DFT results

r2SCAN meta-GGA run on tetragonal Al2BFe2La [No. 123] finished: net spin moment = 0.00 μB per atom
r2SCAN meta-GGA run on monoclinic AsFMg2 [No. 11] finished: net spin moment = 0.00 μB per atom
r2SCAN meta-GGA run on tetragonal Au3Zr5 [No. 123] (remark: the magnetic order is undecided) finished: net spin moment = 0.00 μB per atom
r2SCAN meta-GGA run on cubic Ba2O6WZn [No. 225] finished: net spin moment = 0.00 μB per atom
r2SCAN meta-GGA run on cubic BaInO6SbSr [No. 216] finished: net spin moment = 0.00 μB per atom
r²SCAN+rVV10 run on tetragonal La8Sb5Sn [No. 82] finished: net spin moment = 0.00 μB per atom
r2SCAN meta-GGA run on cubic Br6Cs2KSb [No. 225] finished: net spin moment = 0.00 μB per atom
r2SCAN meta-GGA run on tetragonal Si2Th3 [No. 127] finished: net spin moment = 0.00 μB per atom
r2SCAN meta-GGA run on tetragonal Co3Ga16Y4 [No. 123] finished: net spin moment = 0.00 μB per atom
r2SCAN meta-GGA run on orthorhombic Al3Nb12Ti [No. 47] finished: net spin moment = 0.00 μB per atom
r2SCAN meta-GGA run on orthorhombic P3Tc [No. 62] finished: net spin moment = 0.00 μB per atom
r2SCAN meta-GGA run on orthorhombic Ca3Hf2O7 [No. 63] finished: net spin moment = 0.00 μB per atom
r2SCAN meta-GGA run on tetragonal Fe3Ni12Zn [No. 123] finished: net spin moment = 1.07 μB per atom
r2SCAN meta-GGA run on triclinic BBaS3 [No. 1] finished: net spin moment = 0.00 μB per atom
r2SCAN meta-GGA run on cubic CaH6LiNi [No. 216] finished: net spin moment = 0.00 μB per atom
optB86b-vdW run on tetragonal Ba2Hg [No. 139] finished: net spin moment = 0.00 μB per atom
r2SCAN meta-GGA run on tetragonal CCeCr2Si2 [No. 123] finished: net spin moment = 0.61 μB per atom
r2SCAN meta-GGA run on hexagonal CSTi3 [No. 186] finished: net spin moment = 0.00 μB per atom
r2SCAN meta-GGA run on La2MgGeO6 [R-3] finished: net spin moment = 0.00 μB per atom
HSE06 hybrid DFT run on Cu3ScO6 [Cmmm] finished: net spin moment = 0.00 μB per atom
r2SCAN meta-GGA run on rhombohedral Cr3Mg2S8Ti [No. 166] finished: net spin moment = 0.71 μB per atom
r²SCAN+rVV10 run on tetragonal BeHg3S4 [No. 121] finished: net spin moment = 0.00 μB per atom
revTPSS run on tetragonal LaMn2P2 [No. 139] (remark: the magnetic order is undecided) finished: net spin moment = 0.69 μB per atom
r2SCAN meta-GGA run on Rb2KMg3H9 [R-3m] finished: net spin moment = 0.00 μB per atom